Simulation summary

We ran the study of doping limits (r2SCAN, against HSE06's band edges) on LaNb7O12 (space group P21/c) and found that its E$_C$ − E$_F$ at the n-type doping limit is 0.02 eV.

We ran the study of doping limits (r2SCAN, against HSE06's band edges) on BaAu$_2$O$_4$ (space group I4$_1$/a) and found that its E$_C$ − E$_F$ at the n-type doping limit is -0.35 eV.

When MoSeS (space group Pmma) is calculated with the study of doping limits (r2SCAN+rVV10, against HSE06's band edges), the E$_C$ − E$_F$ at the n-type doping limit is -1.12 eV.

We ran the study of doping limits (r2SCAN+rVV10, against HSE06's band edges) on AlNbBr$_8$ (space group Cmcm) and found that its E$_C$ − E$_F$ at the n-type doping limit is -0.49 eV.

We ran the study of doping limits (r2SCAN, against HSE06's band edges) on Rb$_2$Sn$_2$O$_3$ (space group R$\bar{3}$m) and found that its E$_C$ − E$_F$ at the n-type doping limit is -0.07 eV.

We ran the study of doping limits (r2SCAN, against HSE06's band edges) on La$_2$Hf$_2$O$_5$S$_2$ (space group I4/mmm) and found that its E$_C$ − E$_F$ at the n-type doping limit is -0.67 eV and its p-type pinning energy relative to the VBM is 0.72 eV.

We ran the study of doping limits (r2SCAN, against HSE06's band edges) on Li$_2$SrGeS$_4$ (space group I$\bar{4}$2m) and found that its E$_C$ − E$_F$ at the n-type doping limit is 0.68 eV.

We ran the study of doping limits (r2SCAN+rVV10, against HSE06's band edges) on AgHg$_2$InSe$_4$ (space group Cm) and found that its E$_C$ − E$_F$ at the n-type doping limit is -0.44 eV, its p-type pinning energy relative to the VBM is 0.28 eV and its min(n-type doping limit below CBM, p-type doping limit above VBM) is -0.44 eV.

We ran the study of doping limits (r2SCAN, against HSE06's band edges) on CuHg2AlSe4 (space group I-4) and found that its E$_C$ − E$_F$ at the n-type doping limit is -0.13 eV and its p-type pinning energy relative to the VBM is 0.25 eV.

We ran the study of doping limits (r2SCAN, against HSE06's band edges) on 2-MnP$_4$ (space group P$\bar{1}$) and found that its E$_C$ − E$_F$ at the n-type doping limit is -0.48 eV, its p-type pinning energy relative to the VBM is -0.88 eV and its min(n-type doping limit below CBM, p-type doping limit above VBM) is -0.88 eV.

When CdGaSbTe (space group R3m) is calculated with the study of doping limits (r2SCAN+rVV10, against HSE06's band edges), the E$_C$ − E$_F$ at the n-type doping limit is -0.37 eV and the p-type pinning energy relative to the VBM is -0.05 eV.

We ran the study of doping limits (r2SCAN+rVV10, against HSE06's band edges) on CdSbP (space group C2) and found that its E$_C$ − E$_F$ at the n-type doping limit is -0.39 eV and its p-type pinning energy relative to the VBM is 0.01 eV.

We ran the study of doping limits (r2SCAN+rVV10, against HSE06's band edges) on Al$_3$Se$_2$S (space group C2/m) and found that its E$_C$ − E$_F$ at the n-type doping limit is -0.75 eV.

When wittichenite BiCu$_3$S$_3$ is calculated with the study of doping limits (r2SCAN, against HSE06's band edges), the E$_C$ − E$_F$ at the n-type doping limit is 0.82 eV.

When BaBi$_2$O$_6$ (space group P6$_3$/mcm) is calculated with the study of doping limits (r2SCAN, against HSE06's band edges), the E$_C$ − E$_F$ at the n-type doping limit is -0.97 eV and the p-type pinning energy relative to the VBM is 1.15 eV.

We ran the study of doping limits (r2SCAN, against HSE06's band edges) on KGaS$_2$ (space group C2/c) and found that its E$_C$ − E$_F$ at the n-type doping limit is 0.51 eV.

We ran the study of doping limits (r2SCAN+rVV10, against HSE06's band edges) on Ti(CN$_2$)$_2$ (space group Pbcn) and found that its E$_C$ − E$_F$ at the n-type doping limit is -0.13 eV.

When La$_2$Zn$_2$SbAsO$_2$ (space group Pmma) is calculated with the study of doping limits (r2SCAN, against HSE06's band edges), the E$_C$ − E$_F$ at the n-type doping limit is 0.15 eV and the p-type pinning energy relative to the VBM is -0.75 eV.

We ran the study of doping limits (r2SCAN, against HSE06's band edges) on KCu$_2$PO$_4$ (space group I4/mcm) and found that its E$_C$ − E$_F$ at the n-type doping limit is 1.53 eV.

When Al2(CN2)3 (space group R-3c) is calculated with the study of doping limits (r2SCAN, against HSE06's band edges), the E$_C$ − E$_F$ at the n-type doping limit is 0.47 eV and the p-type pinning energy relative to the VBM is 1.03 eV.

We ran the study of doping limits (r2SCAN, against HSE06's band edges) on Cs$_3$La$_4$AgTe$_8$ (space group R3m) and found that its E$_C$ − E$_F$ at the n-type doping limit is 0.79 eV.

We ran the study of doping limits (r2SCAN, against HSE06's band edges) on In4Sn3O12 (space group P-1) and found that its E$_C$ − E$_F$ at the n-type doping limit is -0.70 eV and its p-type pinning energy relative to the VBM is 2.21 eV.

We ran the study of doping limits (r2SCAN+rVV10, against HSE06's band edges) on HoPSe$_4$ (space group P$\bar{1}$) and found that its E$_C$ − E$_F$ at the n-type doping limit is 0.03 eV.

We ran the study of doping limits (r2SCAN+rVV10, against HSE06's band edges) on Ga$_{12}$SbAs$_2$P$_9$ (space group P31m) and found that its E$_C$ − E$_F$ at the n-type doping limit is -0.04 eV and its p-type pinning energy relative to the VBM is -0.96 eV.

When ordered Sn$_{0.75}$Ge$_{0.25}$O$_2$ (space group Immm) is calculated with the study of doping limits (r2SCAN, against HSE06's band edges), the E$_C$ − E$_F$ at the n-type doping limit is -2.13 eV.

When NaAg$_2$Mg$_2$Ga$_3$S$_8$ (space group P2) is calculated with the study of doping limits (r2SCAN, against HSE06's band edges), the E$_C$ − E$_F$ at the n-type doping limit is 0.88 eV, the p-type pinning energy relative to the VBM is 0.67 eV and the min(n-type doping limit below CBM, p-type doping limit above VBM) is 0.67 eV.

When BaSrGeSi$_3$ (space group Pnma) is calculated with the study of doping limits (r2SCAN, against HSE06's band edges), the E$_C$ − E$_F$ at the n-type doping limit is -0.47 eV.

When Cs3BiTe3 (space group P213) is calculated with the study of doping limits (r2SCAN+rVV10, against HSE06's band edges), the E$_C$ − E$_F$ at the n-type doping limit is 0.14 eV.

When SnTa2O6 (space group C2/c) is calculated with the study of doping limits (r2SCAN, against HSE06's band edges), the E$_C$ − E$_F$ at the n-type doping limit is 0.84 eV.

We ran the study of doping limits (r2SCAN+rVV10, against HSE06's band edges) on Hg$_2$CdTeSe$_2$ (space group Cmc2$_1$) and found that its E$_C$ − E$_F$ at the n-type doping limit is -0.60 eV, its p-type pinning energy relative to the VBM is -0.05 eV and its min(n-type doping limit below CBM, p-type doping limit above VBM) is -0.60 eV.

We ran the study of doping limits (r2SCAN+rVV10, against HSE06's band edges) on Bi$_2$Sc$_2$In$_2$S$_9$ (space group P2$_1$/m) and found that its E$_C$ − E$_F$ at the n-type doping limit is 0.57 eV.

We ran the study of doping limits (r2SCAN+rVV10, against HSE06's band edges) on In$_2$Ga$_3$AlAs$_6$ (space group P2$_1$) and found that its E$_C$ − E$_F$ at the n-type doping limit is -0.38 eV and its p-type pinning energy relative to the VBM is -0.79 eV.